Calculated properties

## SbInSeTe2 in R3m, No. 160
PBE+D3(BJ) results
formation energy from the elements: -0.25 eV atom⁻¹

## Cd2ZnS2Se in I-4m2, No. 119
GGA-PBEsol results
formation energy from the elements: -0.64 eV atom⁻¹

## AlB4N3P2 in Cm, No. 8
GGA-PBE results
remark: doubtful: it includes the strain energy of another functional's geometry
formation energy from the elements: -0.56 eV atom⁻¹

## SnGeTe2 in Pmn21, No. 31
rev-vdW-DF2 results
formation energy from the elements: -0.16 eV atom⁻¹

## KCu4Se3 in P4/mmm, No. 123
PET-OMAD-S (machine-learned potential) results
formation energy from the elements: -0.35 eV atom⁻¹

## Re2SSe2Te in P-3m1, No. 164
GGA-PBEsol results
remark: doubtful: it includes the strain energy of another functional's geometry
formation energy from the elements: -0.06 eV atom⁻¹

## PtRh2Al3 in Cmmm, No. 65
r²SCAN results
remark: doubtful: it includes the strain energy of another functional's geometry
formation energy from the elements: -1.11 eV atom⁻¹

## Li4MnVO6 in C2/c, No. 15
PBE+U results
formation energy from the elements: -2.34 eV atom⁻¹

## SnGeS2 in P4/mmm
PET-OMAD-S (machine-learned potential) results
formation energy from the elements: -0.34 eV atom⁻¹

## MgPdZn in Imma
GGA-PBEsol results
formation energy from the elements: -0.53 eV atom⁻¹

## Hf6CN5 in C2/m
r²SCAN results
remark: doubtful: it includes the strain energy of another functional's geometry
formation energy from the elements: -1.89 eV atom⁻¹

## PbSn3O4, 2D sheet
GGA-PBEsol results
formation energy from the elements: -1.23 eV atom⁻¹

## MgSn3O4 in Cm
r²SCAN results
formation energy from the elements: -1.65 eV atom⁻¹

## La2ZnZrO6 in Fm-3m, No. 225
GGA-PBEsol results
formation energy from the elements: -2.93 eV atom⁻¹

## Cu6SnGe in Pmm2, No. 25
GGA-PBE results
formation energy from the elements: 0.01 eV atom⁻¹

## GaBP2 in P-4m2, No. 115
DFT-LDA results
formation energy from the elements: -0.19 eV atom⁻¹